First-principles data

Compound	Symmetry	Case	Theory	Result
Hg3Zn5S8	Pm	+1% uniaxial strain parallel to [010]	LDA	maximum distance from Hg to its first-shell neighbors 2.513 Å; mean transverse strain ε_trans -0.333 %
MgZnHgTe3	Imm2	-	r²SCAN	maximum distance from Hg to its first-shell neighbors 2.838 Å
AuHgSn8	C222	+1.6% uniaxial strain along [100]	GGA-PBE	maximum distance from Hg to its first-shell neighbors 3.115 Å
CdHgZn2S4	Cm	-3% (100) biaxial strain	GGA-PBEsol	maximum distance from Hg to its first-shell neighbors 2.510 Å; perpendicular strain ε⊥ along the (100) normal 2.361 %